DFT results

cubic Ir(111) contact to cubic CdS(111)A
functional: r2SCAN+rVV10 with HSE06 band edges
remark: this method failed a lab check: a barrier's change between two metals on one substrate
E_c − E_F at the interface: 1.10 eV
E_F − E_v at the interface: 1.01 eV